DFT results

Compound & Symmetry & Case & Method & Remark & Theoretical band-gap energy [eV] \\
\hline
AgBS$_{2}$ & C2/c, No. 15 & - & HSE06 & doubtful: it relaxed to a cell whose proportions differ from the given one's by over 8% & 2.87 \\
K$_{2}$Mg$_{2}$AsBi & P4mm, No. 99 & - & HSE06 & - & 1.18 \\
RbCl$_{2}$F (010) surface & Cm, No. 8 & 6.9 Å film & r2SCAN & - & 2.93 \\
Hf4TiZn5 & P4/mmm & (110) surface, 6.8 Å film & HSE06 & - & 0.00 \\
Ba4N2HBr & R-3m & (11-20) surface, 6.0 Å film & LDA & - & 0.68 \\
InCu$_{3}$Ni$_{2}$Sn$_{2}$ & C2/m, No. 12 & - & r2SCAN & - & 0.00 \\
Ba$_{3}$RuN$_{3}$ (0001) surface & P6$_{3}$/m, No. 176 & 8.2 Å film & r²SCAN+SOC & - & 0.00 \\
TaW$_{2}$MoP$_{4}$ (11$\bar{2}$0) surface & P$\bar{6}$m2, No. 187 & 4.8 Å film & HISS & - & 0.00 \\
Sc$_{6}$Si$_{2}$C & Fm$\bar{3}$m, No. 225 & - & r2SCAN & - & 0.00 \\
Ge3O4 & - & (010) film, about 12 Å thick, with S for the outermost O & HISS & - & 2.01 \\
Cu$_{2}$GeSSe$_{2}$ & Cmc2$_{1}$, No. 36 & - & HSEsol+SOC & - & 1.03 \\
PdNi$_{4}$Cu$_{4}$ (110) surface & I4/mmm, No. 139 & 10.7 Å film & MS-B86bl & - & 0.00 \\
HfNb2N & P4/nmm & (100) surface, 8.1 Å film & HSE06 & - & 0.00 \\
CaPtAl & - & thin (10$\bar{1}$0)-oriented layer, about 12 Å thick (on the ordered crystal's own axes) & PBEsol & - & 0.00 \\
Mg$_{2}$Pd$_{4}$Sn$_{3}$ & - & thin (001)-oriented layer, about 9 Å thick ({0001} on the underlying hexagonal axes) & PBEsol & - & 0.00 \\
Cs2SrSnGeSe4 & Cm & - & HSE06 & - & 1.38 \\